First-principles data

TaAlCo2Cu2 (Imm2) by PET-OMat-S (machine-learned potential) (remark: doubtful: the cell and its end members may not have kept one structure) => energy of mixing ΔE_mix (reference states: TaAlCo₄ and TaAlCu₄, both in space group F4̄3m) 5.015 meV atom⁻¹